First-principles data

compound	symmetry	system	method	remark	result
4H-CSi	P63mc, hexagonal	N_i, at the energy minimum of the migration path	HSE06 hybrid DFT	a rival form or path lies close; not checked against measurements	lowest principal value of the elastic dipole tensor for q = -1, EF = E_VBM (positive = expansive) 5.8 eV; median eigenvalue of Pij for q = -1 and EF = Ev (positive = lattice expansion) 6.6 eV; P_max(q = -1, EF = E_VBM), largest eigenvalue of the elastic dipole tensor (positive = expansion) 33.6 eV
face-centered cubic Au	-	Co_Au	RPBE	the same calculation in PBEsol missed its lab check	isotropic elastic dipole (positive for lattice expansion) -3.7 eV
amorphous InGaZnO4 generated with a cooling rate of 270 K/ps	-	O atom (neighbours Ga at 1.88 Å (which has 4 O), Ga at 1.89 Å (4 O), Ga at 2.01 Å (4 O); 2.16 Å from the defect) at an O vacancy holding one H (charge +1; as H on metal; the missing O was bonded to 2 In and 2 Ga; nearest metals Ga at 1.8 Å, In at 2.1 Å, Ga at 2.3 Å, In at 2.5 Å and In at 3.6 Å)	r2SCAN meta-GGA	not checked against measurements; a learned potential made the glass; without the cell's charged background, about 0.2 eV higher per unit of positive charge; with the core hole its sign may differ	ΔEB(O 1s, initial state) with respect to the pristine-film O average 0.62 eV; initial-state O 1s core-level shift (CLS) from the same atom's binding energy in the pristine structure 0.82 eV
a-HfO2 (6.7 OH/nm²)	-	reaction O-H* + MoO2Cl2 → O-MoO2Cl* + HCl at a full inhibitor layer of (dimethylamino)trimethylsilane (bound by SiMe3(NMe2) + H* → SiC3H9* + C2H7N; 2.5 per nm²), surface cell area 1.19 nm²	r²SCAN+rVV10	not checked against measurements; an unconfirmed saddle; one patch of a glass that a learned potential made	saddle-point energy relative to the isolated reactants -0.32 eV; activation barrier relative to the adsorbed state 0.88 eV; shift of the transition-state energy by the inhibitor, inhibited less uninhibited surface, each at its best site 0.79 eV
a-SiO2 with 4.1 OH/nm²	-	reaction O-H* + SiMe2(NMe2)2 → O-SiMe2(NMe2)* + HNMe2 (first ligand exchange), 1.45 nm² supercell	rev-vdW-DF2//r²SCAN+rVV10	not checked against measurements; one patch of a glass that a learned potential made	adsorption energy of the reactant before it reacts (negative values mean binding) -1.23 eV; E(separated products, best site found) − E(separated reactants) -1.40 eV
(2×2)-O_hcp/Ru(0001) at θ_O = 0.25	-	C atom (in CH3; bonded to 3 H, and to Ru of the surface) of the adsorbed product of the step Pt(MeCp)Me3 → Pt(MeCp)Me2* + Me*, θ = 0.99 nm⁻²	r²SCAN ΔSCF on r²SCAN+rVV10 geometries	not checked against measurements; the product may have lower forms	core-level C 1s binding-energy shift (relative to C bonded to 3 H and C in gaseous Pt(MeCp)Me3, after adding the adsorbate-free surface's work function) -3.06 eV; initial-state part of the C 1s shift (relative to C bonded to 3 H and C in gaseous Pt(MeCp)Me3, after adding the adsorbate-free surface's work function) 0.08 eV; final-state (screening) part of the C 1s shift (relative to C bonded to 3 H and C in gaseous Pt(MeCp)Me3, after adding the adsorbate-free surface's work function) -3.14 eV
bare Cu(111)	-	ordered monolayer of the carboxylic acid C13H26O2 (R-COOH → RCOO* + ½ H2, R = dodecyl), 3.64 molecules per nm², 1 per cell	rev-vdW-DF2	-	number of gauche defects in the tails 0 per cell; mean number of surface anchoring bonds 2 per molecule; bond length ⟨r(O_mol–Cu_surf)⟩ 2.00 angstrom
Si-I	-	F_i-Au_Si, charge -1, spin 1/2, about Cs symmetry, nucleus: Si with 4 Si at 2.34 to 2.37 Å, 5.93 Å from the atom with the most spin, mean of 2 alike	HSE06 hybrid DFT	sensitive to the k-mesh; the isotropic part lacks core polarization	²⁹Si HFC Axx (principal value of smallest magnitude) -23.8 MHz; middle principal silicon-29 HFC value by magnitude -24.6 MHz; largest-magnitude principal component of A(²⁹Si) -33.7 MHz
alpha-Al2O3	R-3c	As on Al's site, in its lowest form at each charge	HSE06 hybrid DFT	the supercell may bias an open shell's anisotropy; not checked against measurements	lowest principal value of the elastic dipole tensor for q = -1, EF = E_VBM (positive = expansive) 9.6 eV; median eigenvalue of Pij for q = -1 and EF = Ev (positive = lattice expansion) 26.6 eV; P_max(q = -1, EF = E_VBM), largest eigenvalue of the elastic dipole tensor (positive = expansion) 26.6 eV
B4 OZn	-	v_O-Li_Zn, lowest-energy configuration for each charge state	HSE06 hybrid DFT	not checked against measurements	charge-state transition level (1+/1−) referenced to the VBM 2.32 eV; pressure coefficient of the (+1/-1) charge transition level with respect to the valence band edge -55 meV/GPa; pressure coefficient of EC − ε(+1/-1) 71 meV/GPa
wurtzite GaN co-doped with Zn (16.7% of cation sites) and Nb (8.33% of cation sites)	-	no applied stress, one SQS realization with cell contents Ga36Zn8Nb4N48	HSE06 on r²SCAN+rVV10 geometries	this method missed its lab check	computed band gap Eg (counting any defect levels) 2.29 eV
transition state of the gas-phase ligand exchange Ir(acac)(CO)2 + SiH2Cl2 → IrCl(CO)2 + SiH2ClOC(CH3)(CHC(CH3)(O))	-	singlet path, step 1 of 2; acac: acetylacetonate	ωB97X-D3(BJ)	-	r(Si–O) for the bond made in the reaction 1.95 angstrom; MBO(Si–O) for the bond formed during the reaction 0.48